Calculated properties

With r²SCAN, we obtain for a (11-20)-oriented LiBaAlF6 surface (P312, no. 149) (7.7 Å film) a theoretical smallest direct gap of 6.773 eV.
With GAM, we obtain for the Bi(V) defect (site 2 of 2) in Zr3V3C (Fd-3m, no. 227) (1 in 12) a mean density of states in a window of roughly ±0.4 eV centred on EF of 1.349 states/eV per atom.
Calculations on the neutral v(V) defect (site 2 of 3) in V3W3N4 (P4mm, no. 99) (40-atom cell) with PBEsol yield a mean density of states in a window of roughly ±0.4 eV centred on EF of 0.495 states/eV per atom.
With SevenNet-l3i5+D3(BJ) (machine-learned potential), we obtain for Cs2AgCoI6 (P-3m1, no. 164) a mean atomic volume of 38 Å³ per atom.
With PBEsol, we obtain for the Se(As) defect (8-fold site) in KCd4As3 (R-3m, no. 166) (1 in 12) a mean density of states in a window of roughly ±0.4 eV centred on EF of 0.124 states/eV per atom.
Calculations on Sb substituting for Cd (next to 3 S and 1 Te) in Cd2Zn4S3Te3 (P3m1) (1 in 8) with PBEsol (remark: doubtful: the moment doesn't fit the electron count, so bands are partly filled on this k-mesh) yield a total spin magnetic moment of the cell of 0.778 Bohr magnetons and a highest spin moment of any atom of 0.217 Bohr magnetons.
With HSE06, we obtain for a (010)-oriented Sc3RhGaAl2Sn2 surface (Amm2, no. 38) (12.0 Å film) a work function of 3.7 eV.
Calculations on a neutral O vacancy (next to 1 Ta) in Ba2TaO4 (I4/mmm) (35-atom cell, from the pure elements) with r²SCAN (remark: doubtful: it includes the strain energy of another functional's geometry) yield a defect formation enthalpy ΔHf of 6.7 eV.
With r²SCAN, we obtain for the neutral V(Zn) defect (site 3 of 4) in CdHgZn4S6 (P3m1, no. 156) (36-atom cell, from the pure elements) a defect formation enthalpy ΔHf of 4.4 eV.
Calculations on a (100) thin film of InAlO3 (about 10 Å thick (on the ordered crystal's own axes), with S for the outermost O) with r²SCAN yield an EA of 4.7 eV.
Calculations on the neutral V(O) defect (site 1 of 2) in hexagonal BaFeO3 (30-atom cell) with r²SCAN yield a mean density of states in a window of roughly ±0.4 eV centred on EF of 0.211 states/eV per atom, a spin polarisation of the electronic states near the Fermi level of -72.04 %, a total spin magnetic moment of the cell of 22 Bohr magnetons and a highest spin moment of any atom of 3.749 Bohr magnetons.
With r²SCAN, we obtain for the Al(Ge) defect (site 2 of 2) in Co2Ge3O8 (C2/m, no. 12) (1 in 6) an a-axis length of 9.680 Å, a length of lattice vector b of 5.697 Å, a length of lattice vector c of 4.903 Å, a mean dopant–neighbour distance over the 6 closest atoms of 1.919 Å and a volume change per atom of -1.347 %.